- Sc<sub>2</sub>HfGe<sub>2</sub> [#127], (100) facet, 14.2 Å film: DFT (PBEsol) surface energy per unit area 2.01 J m⁻²
- PtCu3 [I4/mmm], (100) surface, 3.7 Å film: rev-vdW-DF2 (remark: doubtful: it includes the strain energy of another functional's geometry) surface energy per unit area 1.95 J m⁻²
- Zr2TiAu [P4/mmm], (110) surface, 4.4 Å film: EAM (force field) surface energy per unit area 1.36 J m⁻²
- NiSiP<sub>2</sub> [#156], (11-20) facet, 6.9 Å film: DFT-LDA (remark: doubtful: it includes the strain energy of another functional's geometry) surface energy per unit area 1.14 J m⁻²
- HgGeSe [#156], (11-20) facet, 9.8 Å film: MS0 (remark: doubtful: it includes the strain energy of another functional's geometry) surface energy per unit area 0.15 J m⁻²
- RuB (ruthenium monoboride) [#187], (11-20) facet, 5.7 Å film: DFT (PBEsol) surface energy per unit area 3.43 J m⁻²
- BaAu<sub>2</sub> [#141], (110) facet, 6.3 Å film: PET-OMat-S (machine-learned potential) surface energy per unit area 0.38 J m⁻²
- Ag<sub>2</sub>Cr<sub>2</sub>SnS<sub>6</sub> [#12], (110) facet, 10.3 Å film: r2SCAN meta-GGA surface energy per unit area 0.71 J m⁻²
- Ba<sub>3</sub>Sr<sub>2</sub>Pt [#71], (100) facet, 8.8 Å film: SevenNet-l3i5 (machine-learned potential) surface energy per unit area 0.16 J m⁻²
- Cs2RhF4Cl2 [I4/mmm], (100) surface, 13.8 Å film: r2SCAN+D3(BJ)-ATM surface energy per unit area 0.22 J m⁻²
- TiMo<sub>3</sub> [#65], (010) facet, 4.5 Å film: r2SCAN meta-GGA surface energy per unit area 2.73 J m⁻²
- Zr<sub>2</sub>Pt<sub>2</sub>GaBi [#122], (110) facet, 8.9 Å film: HSE06 hybrid DFT (remark: doubtful: it includes the strain energy of another functional's geometry) surface energy per unit area 1.70 J m⁻²